Computed values

A Te substitutional on S (Te_{S}) in PtSbS (P213) (sublattice concentration 1/8) was studied in PBEsol, where its density of states within about 0.4 eV of the Fermi level equals 0.417 states/eV per atom. Within r2SCAN, a neutral Ge vacancy (V_{Ge}) (site 2 of 3) in AuIr3Ca2Ge4 (P-4m2) (40 atoms per supercell) is found to have a density of states within about 0.4 eV of the Fermi level of 0.534 states/eV per atom. A Cu substitutional on Mg (Cu_{Mg}) in Zn3MgCa2 (P63/mmc) (sublattice concentration 1/6) was studied in LDA, where its density of states within about 0.4 eV of the Fermi level equals 0.544 states/eV per atom. Mg12AuIn3 (P4/mmm) was studied in LDA, where its density of states within about 0.4 eV of the Fermi level equals 0.431 states/eV per atom. Within r2SCAN+SOC, CuGeAsTe (R3m) is found to have a density of states within about 0.4 eV of the Fermi level of 0.266 states/eV per atom. Within r2SCAN, an Au substitutional on Cu (Au_{Cu}) in Al3CuNi2 (P4/mmm) (sublattice concentration 1/4) is found to have a density of states within about 0.4 eV of the Fermi level of 0.293 states/eV per atom. I substituting for Te (4-fold site) in Sc4GeTe4 (C2/m) (1 in 24) was studied in LDA, where its density of states within about 0.4 eV of the Fermi level equals 0.199 states/eV per atom. Within r2SCAN, TaNb5Ge4 (P4/m) (remark: doubtful: the average over energy may be far from the value at the Fermi level itself, and can even change the other way) is found to have a density of states within about 0.4 eV of the Fermi level of 0.523 states/eV per atom. Neutral interstitial B (B_{i}) in Co7PdSi2Ge2 (Pm) (24 atoms per supercell) was studied in r2SCAN+rVV10, where its density of states within about 0.4 eV of the Fermi level equals 0.521 states/eV per atom, its spin polarisation near the Fermi level equals -26.05 %, its net spin moment of the cell equals 9.216 μB and its largest spin moment on one atom equals 1.163 μB. A neutral Cu vacancy (V_{Cu}) (next to 8 Cu and 2 Ni) in Cu11NiLa (P-1) (26 atoms per supercell) was studied in HSE06, where its density of states within about 0.4 eV of the Fermi level equals 0.281 states/eV per atom. Within r2SCAN, an O substitutional on F (O_{F}) (site 3 of 3) in InPd2F8 (C2/m) (sublattice concentration 1/24) (remark: doubtful: the average over energy may be far from the value at the Fermi level itself, and can even change the other way) is found to have a density of states within about 0.4 eV of the Fermi level of 0.277 states/eV per atom. Within HSE06, a neutral Ba vacancy (V_{Ba}) (20-fold site) in Sn2Pt7Ba3 (C2/m) (36 atoms per supercell) is found to have a density of states within about 0.4 eV of the Fermi level of 0.315 states/eV per atom.